{"compound": "Hf1 Mo1 Si4 Ta4", "space_group": "P4/m", "method": "MACE-MPA-0 (machine-learned potential)", "shear modulus (Hill average) [GPa]": 119.8, "Young's modulus (Hill average) [GPa]": 304.1, "elastic constant C11 [GPa]": 372.4, "elastic constant C12 [GPa]": 140.4, "elastic constant C13 [GPa]": 158.4, "elastic constant C33 [GPa]": 318.4}
{"compound": "Cu4 Ge1 Hg2 S4 Se4 Si1", "space_group": "P1", "method": "DFT (PBEsol)", "volume [Å³/atom]": 20.7}